Relaxed structures from a DFT study of the etch step (*O)SiF3 + H(g) → *OH + SiF3(g) (H• breaking the last Si-O back bond, from the O side; once the site has reacted with 1 HF) on amorphous SiO2 with 4.1 F per nm²

They can include metastable forms, forms that only their symmetry keeps from distorting, and reference structures, such as a clean host or a free molecule. Many lattices were held, and may come from another functional. Learned potentials proposed many of the starting structures, and made any amorphous part.

A slab (7 F, 8 H, 54 O and 29 Si atoms, net moment 1 μB), relaxed in r2SCAN+rVV10 with the first 34 atoms held:
98
Lattice="12.0481 0 0 -0.1842 12.0409 0 0 0 25" pbc="T T F"
H 6.495 8.504 6
H 1.397 2.37 6.221
H 5.891 4.253 6.189
H 11.44 11.547 6.235
O 0.269 11.591 6.618
O 0.771 2.226 6.933
O 8.161 3.645 7.092
H 10.633 4.226 7.212
Si 6.606 3.958 7.436
Si 6.571 8.685 7.449
Si 0.771 0.764 7.654
O 7.192 10.182 7.744
H 2.94 4.14 7.884
Si 9.444 3.98 8.027
O 5.941 2.668 8.148
O 7.549 7.546 8.092
O 5.076 8.57 8.086
O 2.237 0.405 8.21
O 6.488 5.182 8.481
O 9.145 0.083 8.704
O 11.695 0.874 8.784
O 9.067 5.368 8.81
O 3.884 10.753 8.875
O 9.703 2.679 8.951
Si 7.654 6.183 8.968
Si 7.948 10.878 9.001
Si 3.326 0.06 9.347
Si 10.2 1.178 9.301
Si 4.285 9.267 9.312
O 8.806 9.659 9.647
O 2.968 8.441 9.835
O 6.863 11.426 10.101
O 5.329 9.28 10.562
O 2.308 11.819 10.685
Si 3.017 4.295 9.33
O 3.003 5.889 9.474
O 4.472 1.164 9.661
Si 5.361 2.515 9.66
O 4.389 3.75 9.992
O 1.813 3.57 10.142
O 7.286 6.454 10.505
Si 2.841 7.025 10.58
O 6.547 2.62 10.777
O 10.354 1.11 10.904
Si 9.173 9.462 11.225
O 1.387 6.788 11.276
O 10.651 10.002 11.531
O 11.744 3.295 11.553
O 4.116 7.041 11.594
Si 1.318 3.307 11.665
O 9.008 7.933 11.682
Si 7.111 11.501 11.711
O 9.06 3.218 11.761
Si 10.471 2.379 11.908
Si 4.989 8.386 11.925
O 7.99 0.877 12.039
Si 7.626 2.446 11.967
Si 7.671 7.048 11.957
Si 1.991 0.271 12.137
O 8.133 10.335 12.101
O 1.945 1.906 12.219
O 0.313 11.781 12.362
O 6.417 7.923 12.523
O 1.734 4.573 12.622
Si 1.181 6.106 12.741
O 5.862 11.414 12.746
H 8.63 5.227 12.819
Si 11.392 10.591 12.838
O 4.045 9.267 12.896
O 7.971 5.896 13.04
O 2.741 11.599 13.253
O 10.71 1.863 13.41
O 11.726 6.058 13.397
O 0.178 9.339 13.431
O 7.147 2.843 13.462
O 1.935 7.188 13.703
O 10.344 11.279 13.887
Si 3.372 10.28 13.966
Si 1.147 8.457 14.388
Si 5.886 11.453 14.391
Si 10.26 0.731 14.467
F 8.766 8.508 14.475
Si 7.386 1.97 14.818
O 6.173 0.917 14.946
O 8.738 1.082 14.862
O 2.29 9.483 14.881
F 7.108 10.607 14.906
O 4.535 10.8 14.949
Si 11.477 6.326 15
O 9.909 6.356 15.332
O 0.151 7.721 15.451
Si 8.768 7.446 15.632
F 11.145 0.891 15.755
F 0.067 5.126 15.79
F 7.36 6.79 15.759
F 7.372 2.97 16.021
F 9.079 8.196 16.972
H 8.757 5.127 17.667

A slab (7 F, 8 H, 54 O and 29 Si atoms, net moment 1 μB), relaxed in r2SCAN+rVV10 with the first 34 atoms held:
98
Lattice="12.0481 0 0 -0.1842 12.0409 0 0 0 25" pbc="T T F"
H 6.495 8.504 6
H 1.397 2.37 6.221
H 5.891 4.253 6.189
H 11.44 11.547 6.235
O 0.269 11.591 6.618
O 0.771 2.226 6.933
O 8.161 3.645 7.092
H 10.633 4.226 7.212
Si 6.606 3.958 7.436
Si 6.571 8.685 7.449
Si 0.771 0.764 7.654
O 7.192 10.182 7.744
H 2.94 4.14 7.884
Si 9.444 3.98 8.027
O 5.941 2.668 8.148
O 7.549 7.546 8.092
O 5.076 8.57 8.086
O 2.237 0.405 8.21
O 6.488 5.182 8.481
O 9.145 0.083 8.704
O 11.695 0.874 8.784
O 9.067 5.368 8.81
O 3.884 10.753 8.875
O 9.703 2.679 8.951
Si 7.654 6.183 8.968
Si 7.948 10.878 9.001
Si 3.326 0.06 9.347
Si 10.2 1.178 9.301
Si 4.285 9.267 9.312
O 8.806 9.659 9.647
O 2.968 8.441 9.835
O 6.863 11.426 10.101
O 5.329 9.28 10.562
O 2.308 11.819 10.685
Si 3.016 4.294 9.33
O 3 5.888 9.476
O 4.471 1.164 9.661
Si 5.361 2.516 9.661
O 4.388 3.75 9.992
O 1.813 3.567 10.142
O 7.286 6.455 10.505
Si 2.84 7.026 10.581
O 6.547 2.621 10.778
O 10.354 1.109 10.904
Si 9.173 9.461 11.224
O 1.386 6.791 11.279
O 10.652 10.002 11.526
O 11.744 3.296 11.555
O 4.115 7.04 11.594
Si 1.317 3.307 11.665
O 9.009 7.934 11.685
Si 7.112 11.5 11.711
O 9.061 3.217 11.761
Si 10.471 2.377 11.909
Si 4.99 8.386 11.925
O 7.99 0.876 12.038
Si 7.626 2.446 11.967
Si 7.672 7.048 11.957
Si 1.992 0.272 12.137
O 8.133 10.334 12.101
O 1.944 1.906 12.221
O 0.313 11.783 12.361
O 6.417 7.923 12.523
O 1.733 4.574 12.62
Si 1.18 6.107 12.743
O 5.862 11.414 12.746
H 8.625 5.219 12.807
Si 11.392 10.591 12.833
O 4.044 9.266 12.896
O 7.973 5.892 13.036
O 2.741 11.599 13.253
O 10.711 1.859 13.41
O 11.726 6.057 13.4
O 0.182 9.34 13.424
O 7.149 2.843 13.463
O 1.934 7.187 13.707
O 10.343 11.274 13.882
Si 3.372 10.28 13.966
Si 1.146 8.459 14.387
Si 5.887 11.453 14.391
Si 10.261 0.726 14.466
F 8.708 8.46 14.486
Si 7.388 1.97 14.818
O 6.174 0.917 14.947
O 8.739 1.079 14.86
O 2.29 9.483 14.88
F 7.11 10.609 14.905
O 4.536 10.801 14.948
Si 11.48 6.327 15.003
O 9.912 6.34 15.338
O 0.145 7.728 15.448
Si 8.742 7.397 15.641
F 11.145 0.88 15.755
F 0.083 5.134 15.794
F 7.355 6.697 15.772
F 7.377 2.968 16.022
F 9.036 8.158 16.978
H 8.779 5.095 17.753
